{"formula": "Mg3PtAu2", "sg": "P4/mmm, no. 123", "xc": "MACE-MPA-0 (machine-learned potential)", "lowest zone-center optical phonon frequency (negative if imaginary) [cm-1]": 54.50}